Calculated properties

PBEsol+D3(BJ) gives SrSnO3 in Cmcm a calculated bandgap energy of 2.5 eV. As measured, SrSnO3 (orthorhombic perovskite, Pnma) has a band gap of 4.27 eV (indirect).
DFT (r2SCAN) gives Pd2Ge in I4/mmm a N(E) within ~0.2 eV of EF of 0.308 states/eV per atom, a Fermi-surface average of vF of 9.008 10⁵ m/s, a direction-averaged ωp of 6.755 eV, an unscreened plasma energy in the basal plane of 5.663 eV, a c-axis Drude plasma frequency of 8.528 eV and a product of resistivity and electron mean free path, averaged over directions of 11.24 10⁻¹⁶ Ω m².
DFT (r2SCAN) predicts that PbNaCsF6 in P312 (remark: without LO-TO splitting) has a top zone-centre optical mode of 501 cm-1.
rev-vdW-DF2 predicts that Al2TeS4 in C2/m has a lowest zone-centre optic mode frequency (negative when imaginary) of 65.03 cm-1.
HSEsol predicts that ordered GeS0.5Se0.5Te in P3m1 has a calculated bandgap energy of 0.0 eV.
PET-MAD-S 1.6 (machine-learned potential) gives PbPt4 in I4/m an incompressibility of 170 GPa.
PET-OMAD-S (machine-learned potential) gives AlCu2 in P-3m1 a mean atomic volume of 12 Å³/atom.
PET-OMat-S (machine-learned potential) gives BiZnRb in P-6m2 (remark: without LO-TO splitting) a top zone-centre optical mode of 152 cm-1.